{"compound": "Mo1 Nb2 S4 Se4 Ta1", "system": "2D sheet", "method": "PBE", "formation energy from the elements [eV per atom]": -0.9}
{"compound": "(110)-oriented Ge1 Si1 Zr1 surface", "space_group": "F222, orthorhombic", "system": "d_slab = 6.6 Å", "method": "PBEsol", "density of electronic states g(E) within roughly 0.4 eV on either side of the Fermi level [states/eV per atom]": 0.565}